Si(100)-(2×1) surface bearing one OH and one H per Si–Si dimer (all OH on the same side of the row) plus adsorbed atomic sulfur, surface coverage 0.85 /nm² / r2SCAN+rVV10 (remark: a bond of the surface opens) / shortest adsorbate–surface S–Si distance 2.16 Å